First-principles data

hexagonal Ga$_{3}$CoSc$_{3}$Ge$_{2}$ (P-62m), +0.75% [1-100] uniaxial strain by r2SCAN => density of states within about 0.2 eV of the Fermi level 0.288 states/eV per atom, energy relative to the unstrained cell 0.463 meV/atom, uniaxial stress, positive in tension 1.182 GPa
orthorhombic Cu$_{3}$Pt$_{2}$Co (Pmmm) by r2SCAN-L => density of states within about 0.2 eV of the Fermi level 0.563 states/eV per atom, spin polarisation near the Fermi level -36.09 %, largest spin moment on one atom 1.926 μB
cubic CuNb$_{3}$ (Pm-3n) by rSCAN => density of states within about 0.2 eV of the Fermi level 1.338 states/eV per atom
AlB2-type NbB$_{2}$ (P6/mmm) by WC => density of states within about 0.2 eV of the Fermi level 0.333 states/eV per atom, mean Fermi velocity 8.302 10⁵ m/s
trigonal Hg$_{2}$Pd$_{4}$Mg$_{3}$ (P-3m1) by LDA => density of states within about 0.2 eV of the Fermi level 0.356 states/eV per atom
hexagonal TaV$_{5}$ (P-62m) by r2SCAN-L => density of states within about 0.2 eV of the Fermi level 1.678 states/eV per atom
hexagonal Ru$_{2}$Si (P-62m) by PBEsol => density of states within about 0.2 eV of the Fermi level 1.266 states/eV per atom
GaMo$_{2}$C MAX phase, +1.5% [11-20] uniaxial strain by TM => density of states within about 0.2 eV of the Fermi level 0.572 states/eV per atom, energy relative to the unstrained cell 2.095 meV/atom, uniaxial stress, positive in tension 3.184 GPa
monoclinic AgCuPd$_{2}$La$_{2}$Ca$_{2}$ (Cm), at a pressure of 0.5 GPa by MS-B86bl => density of states within about 0.2 eV of the Fermi level 0.668 states/eV per atom
monoclinic SnZnS (P2$_{1}$/m) by optB86b-vdW => density of states within about 0.2 eV of the Fermi level 0.208 states/eV per atom
MoNi7 (Fm-3m) by PBEsol (remark: doubtful: the average over energy may be far from the value at the Fermi level itself, and can even change the other way) => density of states within about 0.2 eV of the Fermi level 1.294 states/eV per atom
cubic CuPt$_{4}$Ti (F-43m), lattice parameters set to TiCo$_{4}$Cu values by r2SCAN-L => density of states within about 0.2 eV of the Fermi level 0.511 states/eV per atom
tetragonal Ga$_{2}$Tl (I4/mmm) by SCAN => density of states within about 0.2 eV of the Fermi level 0.433 states/eV per atom, mean Fermi velocity 11.55 10⁵ m/s
cubic BiSnAg$_{4}$ (F-43m) by HSE06 => density of states within about 0.2 eV of the Fermi level 0.337 states/eV per atom
tetragonal PdVTa (P4mm), at a pressure of 1.5 GPa by PBEsol => density of states within about 0.2 eV of the Fermi level 0.898 states/eV per atom
Y4InS3 (I4/mmm) by vdW-DF3-opt1 => density of states within about 0.2 eV of the Fermi level 0.297 states/eV per atom
monoclinic SnZnAg$_{2}$OTe$_{3}$ (Cm) by PBEsol => density of states within about 0.2 eV of the Fermi level 0.194 states/eV per atom
monoclinic TaSi$_{2}$ (C2/m), -3% [001] uniaxial strain, lateral dimensions fixed by OFR2 => density of states within about 0.2 eV of the Fermi level 0.561 states/eV per atom
orthorhombic CuSr$_{2}$O$_{3}$ (Immm) by BEEF-vdW => density of states within about 0.2 eV of the Fermi level 0.131 states/eV per atom
HfAg4Zn (F-43m), on the lattice of HfLi4Zn by LDA => density of states within about 0.2 eV of the Fermi level 0.260 states/eV per atom
Sc5PdAl4 (P4/mmm) by r2SCAN (remark: doubtful) => density of states within about 0.2 eV of the Fermi level 0.364 states/eV per atom
NbSi2O6 (P-31m) by PBEsol+SOC => density of states within about 0.2 eV of the Fermi level 0.580 states/eV per atom
tetragonal NbYGe (I4/mmm) by r2SCAN => density of states within about 0.2 eV of the Fermi level 1.008 states/eV per atom
hexagonal Ga$_{2}$AgMg$_{6}$ (P-62m), lattice parameters set to Mg$_{6}$CuGa$_{2}$ values by PBEsol => density of states within about 0.2 eV of the Fermi level 0.357 states/eV per atom